magnesium zinc arsenide (Mg2ZnAs2) (P3m1, trigonal) / PBEsol / calculated band gap 0.46 eV
rubidium tin hydride (RbSnH) (P21/m, monoclinic) / HSE06 / mean distance from the Rb site to its 3 nearest neighbours 2.876 Å
CdPb3S2Se2 (R3m, rhombohedral), -4.5% uniaxial strain along [11-20], other dimensions held / HSE06 (remark: without LO-TO splitting) / highest zone-center phonon 253 cm⁻¹
W2RuCu intermetallic (Cmmm, orthorhombic) / rSCAN / volume 14.1 Å³ per atom